Computed values

AlNi$_2$B$_2$ in Cmmm was studied in DFT (PBEsol), where its formation energy equals -0.27 eV per atom.
Within optPBE-vdW, PdIrHf$_2$Si$_2$ in P2$_1$/m (remark: doubtful: it includes the strain energy of another functional's geometry) is found to have an energy relative to the P21/c order of 9.094 meV/atom.
Cd$_5$OTe$_4$ in I$\bar{4}$m2 (-2.4% uniaxial strain along [001]) was studied in SevenNet-0+D3(BJ) (machine-learned potential) (remark: doubtful: it relaxed to a cell whose proportions differ from the given one's by over 8%), where its energy relative to the unstrained cell equals 0.863 meV/atom and its uniaxial stress, positive in tension equals -0.363 GPa.
InPdSr in P$\bar{6}$2m was studied in AM05, where its volume equals 24.2 Å³ per atom.